We ran PET-OMat-S (machine-learned potential) on Sc₆GeTe₄S [C2/m] and found that its modulus of rigidity (Hill average) is 31.06 GPa, its E_VRH is 79.60 GPa, its highest Γ-point phonon frequency of the simulation cell is 316.2 cm-1, its ΔH_mix relative to Sc₆GeS₅ (C2/m) and Sc₆GeTe₅ (C2/m) is 23.10 meV atom⁻¹, its Hill-averaged Poisson ratio is 0.281 and its polycrystalline P-wave velocity is 4.448 km/s.

We ran r²SCAN+SOC on the Pb_Y defect (site 2 of 3) in Y₃Sc₂InN₆ (yttrium scandium indium nitride) [Cm] (1-in-6 replacement) and found that its substitution energy is 6.5 eV.

We ran r2SCAN on a neutral Ta vacancy in HfTaB4 [P6/mmm] (54-atom cell) and found that its density of states within about 0.4 eV of the Fermi energy is 0.167 states/eV per atom.

When the Ru_Ge defect in A15 V₃Ge [Pm3̄n] (1-in-8 replacement) is calculated with r2SCAN, the density of states within about 0.4 eV of the Fermi energy is 1.046 states/eV per atom.

When the V_Ge× defect (next to 4 Si) in Sn₃Ge₂Si₃ [P3m1] (32-site supercell, all Δμ = 0 relative to the elemental phases) is calculated with r²SCAN+SOC (remark: doubtful: it includes the strain energy of another functional's geometry), the ΔE_f is 1.7 eV.

When a (112̄0) slab of RbScHgBr₆ (rubidium scandium mercury bromide) [P312] (7.1 Å thick film) is calculated with HSEsol (remark: doubtful: it includes the strain energy of another functional's geometry), the E_surf is 0.1 J m-2.

We ran r2SCAN on a (100) slab of NbCo₅ intermetallic [Cmmm] (3.6 Å thick film) and found that its total magnetic moment per atom is 1.3 μ_B/atom.

When Cr substituting for Si (9-fold site) in Ta5Si3 [Fmmm] (1 in 12) is calculated with HISS, the density of states within about 0.4 eV of the Fermi energy is 0.255 states/eV per atom.

We ran HSE06 on Y₂ZrZn₃ intermetallic [P3̄m1] and found that its calculated E_g is 0.0 eV.

We ran r²SCAN-L on YCu₂As₂ (yttrium copper arsenide) [P3̄m1] and found that its density of states within about 0.2 eV of the Fermi energy is 0.476 states/eV per atom.

We ran PET-OMat-S (machine-learned potential) on VW₂Si₆ (vanadium tungsten silicide) [Immm] and found that its lowest optical phonon frequency at Γ (imaginary shown as negative) is 135.2 cm-1.

When a (010) slab of ScGaAl intermetallic [Pnma] (8.1 Å thick film) is calculated with LDA, the workfunction is 4.3 eV.

When a (100) slab of LaAgO (lanthanum silver oxide) [P4/nmm] (8.0 Å thick film) is calculated with LDA, the conduction band minimum below the vacuum level is 2.7 eV.

When a (101) slab of Au₂Sn intermetallic [I4/mmm] (17.0 Å thick film) is calculated with LDA, the workfunction is 4.4 eV.

When a (010) slab of Ir₅Rh₄ intermetallic [Immm] (8.1 Å thick film) is calculated with HSE06, the calculated E_g is 0.0 eV.

When a HfZr₄CN₄(010) slab [Imm2] (4.6 Å thick film) is calculated with r2SCAN, the mean distance to the closest neighbouring atom is 2.203 Å, the film thickness (nucleus to nucleus) is 2.572 Å and the minimum interatomic distance is 2.067 Å.